| compound | symmetry | case | functional | remark | result |
|---|---|---|---|---|---|
| Ga₂BeO₄ | P2₁/m | ε_biax = +3.6% in the (001) plane | r2SCAN | - | strain energy per atom 20.03 meV per atom; ⟨σ_∥⟩ (tension positive) 7.788 GPa |
| Bi₈Te₉ | R3̄m | biaxially strained by +2% in the (0001) plane, cell otherwise fixed | PET-OMAD-S+D3(BJ) (machine-learned potential) | - | strain energy per atom 6.769 meV per atom; ⟨σ_∥⟩ (tension positive) 1.624 GPa |
| Cr₄MgS₈ | R3m | +4.5% strain along the [112̄0] axis, no transverse cell relaxation | SevenNet-l3i5 (machine-learned potential) | doubtful | strain energy per atom 10.76 meV per atom; stress along the uniaxial loading direction (positive for tension) 3.991 GPa |
| VTi₂HfO₈ | Cmmm | ε_biax = -1.6% in the (010) plane | PET-OMat-S (machine-learned potential) | - | strain energy per atom 10.47 meV per atom; ⟨σ_∥⟩ (tension positive) -9.834 GPa |
| Mn₃Fe₁₃ | P4/mmm | ε_biax = -0.75% in the (001) plane | MEAM (force field) | - | strain energy per atom 0.857 meV per atom; ⟨σ_∥⟩ (tension positive) -1.539 GPa |
| ZrHfCo₄Si₄ | C2/m | +1% strain applied along the [100] axis | MACE-MPA-0 (machine-learned potential) | - | strain energy per atom 0.870 meV per atom; stress along the uniaxial loading direction (positive for tension) 2.044 GPa |
| MoGeSi | Cmmm | -2.4% strain applied along the [001] axis | PET-MAD-S 1.6 (machine-learned potential) | - | strain energy per atom 10.55 meV per atom; stress along the uniaxial loading direction (positive for tension) -9.922 GPa |
| Ge2Sb2Te5 | Cm | -3% biaxial strain in the (001) plane, other dimensions held | MACE-MPA-0 (machine-learned potential) | - | strain energy per atom 15.05 meV per atom; ⟨σ_∥⟩ (tension positive) -2.667 GPa |